First-principles data

At the r2SCAN meta-GGA level, BiLuO<sub>3</sub> (R3c) shows a B/G ratio of 1.91, a longitudinal wave speed c<sub>L</sub> of 3.26 km s⁻¹, a shear wave velocity of 1.81 km s⁻¹, an average sound velocity of 2.02 km s⁻¹, a Debye temperature of 243 K and a lower limit of lattice thermal conductivity of 0.62 W/(m·K).
At the r²SCAN+U level, InMnBiO<sub>6</sub> (P-31c) shows a B/G ratio of 2.18, a longitudinal wave speed c<sub>L</sub> of 5.99 km s⁻¹, a shear wave velocity of 3.20 km s⁻¹, an average sound velocity of 3.57 km s⁻¹, a Debye temperature of 466 K and a lower limit of lattice thermal conductivity of 1.3 W/(m·K).
At the r2SCAN meta-GGA level, TiRhPdIn (I-4m2) (remark: metallic, and in good metals electrons carry most of the heat) shows a B/G ratio of 3.23, a longitudinal wave speed c<sub>L</sub> of 5.06 km s⁻¹, a shear wave velocity of 2.37 km s⁻¹, an average sound velocity of 2.67 km s⁻¹, a Debye temperature of 316 K and a lower limit of lattice thermal conductivity of 0.86 W/(m·K).
According to r2SCAN meta-GGA, Pd<sub>2</sub>CaSi<sub>2</sub> (P4/nmm) (remark: metallic, and in good metals electrons carry most of the heat) has a B/G ratio of 2.95, a longitudinal wave speed c<sub>L</sub> of 5.30 km s⁻¹, a shear wave velocity of 2.56 km s⁻¹, an average sound velocity of 2.88 km s⁻¹, a Debye temperature of 330 K and a lower limit of lattice thermal conductivity of 0.86 W/(m·K).